Computed values

## Ba2Cl3Br [P-3m1]
SevenNet-0 (machine-learned potential) results
lowest optical phonon at the zone centre (negative if imaginary): 36.83 cm⁻¹

## delta-TiH2 [Fm-3m], -1% uniaxial strain along [110]
DFT (LDA) results
lowest optical phonon at the zone centre (negative if imaginary): 1158 cm⁻¹

## UBi2O6 [P-3m1], +1.5% biaxial strain in the (0001) plane, other dimensions held
DFT-r2SCAN results
lowest optical phonon at the zone centre (negative if imaginary): 56.30 cm⁻¹
mean electronic relative permittivity: 7.048
long-wavelength refractive index (mean over directions): 2.655
birefringence (extraordinary less ordinary index): -0.065

## silicon dioxide [P2<sub>1</sub>/c, monoclinic], biaxially strained by -0.75% in the (100) plane
DFT-r2SCAN results
remark: doubtful
lowest optical phonon at the zone centre (negative if imaginary): 26.41 cm⁻¹

## Sr3CaNi4O8 [Pm]
rigid-ion Morse (force field) results
lowest optical phonon at the zone centre (negative if imaginary): 62.56 cm⁻¹

## intermetallic Nb<sub>2</sub>Ta<sub>4</sub>Mo<sub>3</sub> [P-3m1, trigonal]
SevenNet-0 (machine-learned potential) results
lowest optical phonon at the zone centre (negative if imaginary): 56.48 cm⁻¹

## C<sub>8</sub>H<sub>6</sub>BrN<sub>3</sub>O<sub>2</sub> [P-1, triclinic]
r2SCAN+D3(BJ) results
lowest optical phonon at the zone centre (negative if imaginary): 43.23 cm⁻¹

## Mg<sub>2</sub>VSb<sub>3</sub> (magnesium vanadium antimonide) [Cmcm, orthorhombic]
SevenNet-l3i5 (machine-learned potential) results
lowest optical phonon at the zone centre (negative if imaginary): -49.73 cm⁻¹

## BaPdO<sub>3</sub> (barium palladium oxide) [P6<sub>3</sub>/mmc, hexagonal]
DFT-PBEsol results
lowest optical phonon at the zone centre (negative if imaginary): -60.34 cm⁻¹

## Mg3WN4 [C2/m]
MACE-MPA-0 (machine-learned potential) results
lowest optical phonon at the zone centre (negative if imaginary): 93.92 cm⁻¹

## NbFeAs (niobium iron arsenide) [P-62m, hexagonal]
DFT-PBEsol results
remark: not the ground state
lowest optical phonon at the zone centre (negative if imaginary): 84.12 cm⁻¹

## Cu<sub>3</sub>Tl<sub>2</sub>SeS [R3m, rhombohedral]
DFT-PBEsol results
lowest optical phonon at the zone centre (negative if imaginary): 35.65 cm⁻¹

## intermetallic Cu<sub>4</sub>AgAl [C2/m, monoclinic]
PET-OMAD-S (machine-learned potential) results
lowest optical phonon at the zone centre (negative if imaginary): 105.5 cm⁻¹

## intermetallic Zr<sub>2</sub>RhCu<sub>3</sub>Al<sub>2</sub> [P3m1, trigonal]
PET-OMat-S (machine-learned potential) results
lowest optical phonon at the zone centre (negative if imaginary): 103.5 cm⁻¹

## W5Nb [P4/mmm]
PET-MAD-S 1.6 (machine-learned potential) results
lowest optical phonon at the zone centre (negative if imaginary): 81.97 cm⁻¹

## rock-salt chromium monocarbide, biaxially strained by -2% in the (001) plane
DFT-PBEsol results
lowest optical phonon at the zone centre (negative if imaginary): 431.4 cm⁻¹

## Mo<sub>2</sub>RuTe<sub>4</sub> (molybdenum ruthenium telluride) [P-1, triclinic]
PET-OMat-S (machine-learned potential) results
lowest optical phonon at the zone centre (negative if imaginary): 66.55 cm⁻¹

## intermetallic Zr<sub>5</sub>Zn<sub>4</sub>Al [P4/mmm, tetragonal]
DFT-PBEsol results
lowest optical phonon at the zone centre (negative if imaginary): 59.64 cm⁻¹

## Rb<sub>4</sub>KNaLi<sub>2</sub>Te<sub>4</sub> [I-42m, tetragonal]
DFT-PBEsol results
lowest optical phonon at the zone centre (negative if imaginary): 30.65 cm⁻¹

## intermetallic Ni<sub>3</sub>AuCu<sub>2</sub>Bi<sub>2</sub> [Amm2, orthorhombic]
MACE-MPA-0 (machine-learned potential) results
lowest optical phonon at the zone centre (negative if imaginary): 50.83 cm⁻¹

## PbSn<sub>2</sub>S<sub>3</sub> (lead tin sulfide) [P-3m1, trigonal]
PET-OMat-S (machine-learned potential) results
lowest optical phonon at the zone centre (negative if imaginary): -30.02 cm⁻¹

## Pb2SnZr3O9 [Cmmm]
MACE-MPA-0 (machine-learned potential) results
lowest optical phonon at the zone centre (negative if imaginary): -149.6 cm⁻¹

## PdFeO<sub>2</sub> (palladium iron oxide) [R-3m, rhombohedral]
PET-OMat-S (machine-learned potential) results
lowest optical phonon at the zone centre (negative if imaginary): 137.1 cm⁻¹

## intermetallic Ag<sub>5</sub>Sn<sub>2</sub> [P-1, triclinic]
PET-MAD-S 1.6 (machine-learned potential) results
lowest optical phonon at the zone centre (negative if imaginary): 61.00 cm⁻¹

## ZrPo [P6<sub>3</sub>/mmc, hexagonal], +1.5% uniaxial strain parallel to [1-100]
DFT-r2SCAN results
lowest optical phonon at the zone centre (negative if imaginary): 92.02 cm⁻¹

## Sc2W2BC2 [P1]
SevenNet-0 (machine-learned potential) results
lowest optical phonon at the zone centre (negative if imaginary): 75.11 cm⁻¹

## KLiTlSb (potassium lithium thallium antimonide) [R3m, rhombohedral]
DFT-r2SCAN results
lowest optical phonon at the zone centre (negative if imaginary): 73.39 cm⁻¹

## DySH [P-6m2, hexagonal]
MACE-MPA-0 (machine-learned potential) results
lowest optical phonon at the zone centre (negative if imaginary): 212.2 cm⁻¹

## C<sub>52</sub>H<sub>32</sub>N<sub>6</sub> [P-1, triclinic], external pressure of 1 GPa
r2SCAN+D3(BJ) results
remark: doubtful: the cell isn't fully relaxed
lowest optical phonon at the zone centre (negative if imaginary): 42.04 cm⁻¹

## C<sub>4</sub>H<sub>10</sub>O [P1, triclinic], external pressure of 1.5 GPa
HSE06+D3(BJ) results
remark: doubtful: the cell isn't fully relaxed
lowest optical phonon at the zone centre (negative if imaginary): 66.15 cm⁻¹

## La<sub>5</sub>ScAs<sub>6</sub> (lanthanum scandium arsenide) [C2/m, monoclinic]
PET-OMAD-S (machine-learned potential) results
lowest optical phonon at the zone centre (negative if imaginary): 60.58 cm⁻¹

## intermetallic Hf<sub>7</sub>Co<sub>6</sub> [R-3m, rhombohedral]
MACE-MPA-0 (machine-learned potential) results
lowest optical phonon at the zone centre (negative if imaginary): 40.65 cm⁻¹